DFT results

[GGA-PBEsol] MgB2C2 (Pnnm), (001) surface, 6.9 Å film: surface energy = 2.77 J m-2
[rev-vdW-DF2] TaMoSi (P6̄2m, no. 189), (101̄0) surface, 6.0 Å film (remark: doubtful: it includes the strain energy of another functional's geometry): surface energy = 2.99 J m-2
[EAM (force field)] FePt₂Ni₂ (R3m, no. 160), (112̄0) surface, 6.6 Å film: surface energy = 2.50 J m-2
[HSE06] Cs2PdTe2 (Immm), (100) surface, 6.1 Å film (remark: doubtful: it includes the strain energy of another functional's geometry): surface energy = 0.42 J m-2
[vdW-DF3-opt1] RbAuCdS₂ (Pcca, no. 54), (001) surface, 10.4 Å film (remark: doubtful: it includes the strain energy of another functional's geometry): surface energy = 0.62 J m-2
[r2SCAN+D3(BJ)-ATM] Hf₄Sb₂AsP (P3̄m1, no. 164), (112̄0) surface, 9.5 Å film (remark: doubtful: it includes the strain energy of another functional's geometry): surface energy = 1.75 J m-2
[r2SCAN+SOC] HfTa₂Nb₂C₅ (C2/m, no. 12), (010) surface, 9.0 Å film (remark: doubtful: it includes the strain energy of another functional's geometry): surface energy = 1.61 J m-2
[GGA-PBEsol] MgZn₂S₃ (I4̄m2, no. 119), (100) surface, 5.8 Å film: surface energy = 0.59 J m-2
[GGA-PBEsol] Ga₂Al₂PSb₃ (Cm, no. 8), (010) surface, 8.4 Å film: surface energy = 0.59 J m-2
[GGA-PBEsol] V2HfMoO8 (Cmm2), (100) surface, 9.8 Å film: surface energy = 0.90 J m-2
[GGA-PBEsol] La2Ni2Ga (P4/mbm), (100) surface, 7.2 Å film: surface energy = 1.24 J m-2
[GGA-PBEsol] MnGaAl₂ (I4/mmm, no. 139), (100) surface, 3.7 Å film: surface energy = 1.49 J m-2